Computed values

Si(100)-(2×1) with one OH and one H per dimer, all OH on the same side of the dimer row, reaction O-H* + SiMe3(NMe2) → O-SiMe3* + HNMe2 (first ligand exchange), lateral cell area of 1.18 nm²
functional: r2SCAN+rVV10
zero-point correction to the activation barrier (from the adsorbed state): 0.04 eV
zero-point correction to the transition-state energy (relative to the separated reactants): 0.05 eV
zero-point correction to the adsorption energy before reaction: 0.00 eV
zero-point correction to the reaction energy (from the separated reactants to the separated products): 0.06 eV

clean Si(001)-(2×1), reaction AsH3(g) → AsH2* + H* (dissociative adsorption; AsH2 goes to the Si atom and H to the P atom) at the two atoms of one dimer (bare Si and bare P), lateral cell area of 2.36 nm²
functional: r2SCAN+rVV10
remark: the adsorbed state is at another site
zero-point correction to the activation barrier (from the adsorbed state): -0.09 eV
zero-point correction to the adsorption energy before reaction: 0.07 eV

β-Si3N4(0001) with 6.0 NH2 and 6.0 NH per nm², reaction N-H* + WF6 → N-WF5* + HF (first ligand exchange), 1.50 nm² cell
functional: r2SCAN+rVV10
remark: other bonds change too
zero-point correction to the activation barrier (from the adsorbed state): -0.10 eV
zero-point correction to the transition-state energy (relative to the separated reactants): -0.02 eV
zero-point correction to the adsorption energy before reaction: 0.08 eV
zero-point correction to the reaction energy (from the separated reactants to the separated products): -0.09 eV

4H-SiC(0001) with single-bilayer steps and hydrogen passivation everywhere but the reaction site, reaction PH2* → PH* + H* (decomposition of an adsorbed fragment; the group's H moves to a surface C atom that is two bonds from its site) at two neighbouring atoms of a step's edge (C-PH2 and bare C), lateral cell area of 2.62 nm²
functional: r2SCAN+rVV10
zero-point correction to the activation barrier (from the start of the path): -0.10 eV
zero-point correction to the reaction energy: 0.04 eV

clean Si(001)-(2×1) with one Ge substituted at the closest like top-layer site that is not bonded to the reaction site, reaction Si2H6(g) → Si2H5* + H* (dissociative adsorption) at the two atoms of one dimer (bare Si and bare Si), lateral cell area of 2.36 nm²
functional: r2SCAN+rVV10
zero-point correction to the activation barrier (from the adsorbed state): -0.02 eV
zero-point correction to the transition-state energy (relative to the separated reactants): 0.00 eV
zero-point correction to the adsorption energy before reaction: 0.02 eV
zero-point correction to the reaction energy (from the separated reactants to the product): 0.04 eV

alpha-cristobalite SiO2 (101) with NH2 sites at an areal density of 4.9 per nm², reaction N-H* + Si2Cl6 → N-Si(SiCl3)Cl2* + HCl (first ligand exchange; SiCl3 = trichlorosilyl), lateral cell area of 1.63 nm²
functional: r2SCAN+rVV10
remark: the surface is metastable, as it has a lower form
zero-point correction to the activation barrier (from the adsorbed state): -0.11 eV
zero-point correction to the transition-state energy (relative to the separated reactants): -0.03 eV
zero-point correction to the adsorption energy before reaction: 0.08 eV
zero-point correction to the reaction energy (from the separated reactants to the separated products): -0.13 eV

W(110) with a terrace Cl coverage of 0.9 nm⁻², etch step *W + *Cl → WCl(g) (the W is an adatom, and takes Cl from the terrace), A = 1.13 nm² per surface cell
functional: r2SCAN+rVV10
zero-point correction to the activation barrier: -0.02 eV

bare Rh(111) facet, reaction Co(C5H5)(CO)* → Co(C5H5)* + CO* (further dissociation; following CoCp(CO)2 → Co(C5H5)(CO)* + CO*; the grafted Co is bonded to three Rh of the surface), lateral cell area of 0.99 nm²
functional: r2SCAN+rVV10
remark: r2SCAN+rVV10's magnetism here may be an artefact
zero-point correction to the activation barrier: -0.02 eV
zero-point correction to the reaction energy: -0.03 eV

clean Ge(001)-(2×1), reaction H2O(g) → OH* + H* (dissociative adsorption) at neighbouring atoms of two dimers in one row (bare Ge and bare Ge), lateral cell area of 2.56 nm²
functional: r2SCAN+rVV10
zero-point correction to the activation barrier (from the adsorbed state): -0.16 eV
zero-point correction to the transition-state energy (relative to the separated reactants): -0.07 eV
zero-point correction to the adsorption energy before reaction: 0.09 eV
zero-point correction to the reaction energy (from the separated reactants to the product): -0.02 eV

α-AlF3(01-12) with one extra AlF3 formula unit, ligand transfer F* + Hacac → acac* + HF, which hands acac to the added Al atom (originally bonded to 5 F), A = 1.92 nm² per surface cell
functional: r2SCAN+rVV10
remark: the saddle may be that of another motion
zero-point correction to the activation barrier (from the adsorbed state): -0.03 eV
zero-point correction to the transition-state energy (relative to the separated reactants): 0.01 eV

hydroxylated monoclinic HfO2(-111), with 2.3 terminal OH and 2.3 bridging OH per nm², reaction O-Hf(NMe2)3* → O-HfH(NMe2)2* + MeN=CH2 (β-hydride elimination; following O-H* + Hf(NMe2)4 → O-Hf(NMe2)3* + HNMe2; the grafted Hf is bonded to two O of the surface), 1.31 nm² cell
functional: r2SCAN+rVV10
remark: the saddle may be that of another motion
zero-point correction to the activation barrier: -0.12 eV

clean (110) surface of InP, reaction AsH2C(CH3)3(g) → AsHC(CH3)3* + H* (dissociative adsorption; AsHC(CH3)3 goes to the In atom and H to the P atom) at two top atoms that surface each other across a trough (bare In and bare P), lateral cell size 1.47 nm²
functional: r2SCAN+rVV10
zero-point correction to the activation barrier (from the adsorbed state): -0.10 eV
zero-point correction to the transition-state energy (relative to the separated reactants): -0.09 eV
zero-point correction to the adsorption energy before reaction: 0.01 eV
zero-point correction to the reaction energy (from the separated reactants to the product): 0.00 eV

amorphous Al2O3 with 7.2 F/nm², ligand transfer F* + SiCl4 → Cl* + SiFCl3, which hands Cl to a top Al atom (originally bonded to 2 O and 2 F), A = 1.11 nm² per surface cell
functional: r2SCAN+rVV10
remark: one patch of a glass that a learned potential made; the surface is metastable, as it has a lower form
zero-point correction to the activation barrier (from the adsorbed state): -0.01 eV
zero-point correction to the transition-state energy (relative to the separated reactants): 0.01 eV
zero-point correction to the adsorption energy before reaction: 0.01 eV
zero-point correction to the reaction energy (from the separated reactants to the separated products): 0.01 eV